First-principles data

TASK gives F interstitial near the amorphous Al2O3/amorphous InGaZn4O7 interface (d = 3.7 Å from interface 1 into a-Al2O3, bonding: 1 Al (q = +1), 2 Al (q = -1)) (remark: one site in one model; one charge is only metastable; the glass itself may hold the carrier; includes a wider rearrangement of the stack; involves a charge at which the stack's own anions bond to each other; the defect moves or rebonds away from this site; its depth differs with its charge; the same calculation in HSE06 missed its lab check) an Et − Ev (+1/0), a-InGaZn4O7 of -0.13 eV and an Et − Ev (+1/-1), a-InGaZn4O7 of -0.23 eV. HISS predicts that substitutional N on an O site near the amorphous HfO2/amorphous InGaZn4O7 interface (1.9 Å deep in the a-InGaZn4O7 layer measured from interface 2, bonded to 1 Ga, 1 In and 2 Zn) (remark: one site in one model; a metastable level in HSE06; includes a wider rearrangement of the stack; not converged with the cell's size; the same calculation in HSE06 missed its lab check) has an Et − Ev (+2/+1), a-InGaZn4O7 of 1.96 eV, an Et − Ev (+1/0), a-InGaZn4O7 of 1.41 eV and an Et − Ev (0/-1), a-InGaZn4O7 of 2.07 eV.